near-interface N dangling bond back-bonded to two Si for Si3N4 on polar GaN faces, 2.5 Å into amorphous Si3N4 from interface 2 (N face, (000-1), of GaN) | DFT (r2SCAN) (remark: one site in one model; the same calculation in HSE06 missed its lab check) | (+1/0) charge transition level above the VBM of GaN: 1.13 eV | (0/-1) charge transition level above the VBM of GaN: 1.52 eV
interstitial oxygen close to the interface between SiO2 and GaN(1-100), amorphous SiO2 layer, 0.5 Å away from interface 1, bonded to 2 silicon atom(s) when the charge is 0 and 2 when it is -2 | hybrid DFT (HSE06) (remark: one site in one model; the defect moves or rebonds away from this site; not converged with the cell's size; this method missed its lab check) | (0/-2) charge transition level above the VBM of GaN: 2.92 eV | E_CBM(GaN) − ε(0/-2): 0.29 eV | (0/-2) charge transition level above the VBM of amorphous SiO2: 3.89 eV | trap level (0/-2) below E_C of a-SiO2: 3.59 eV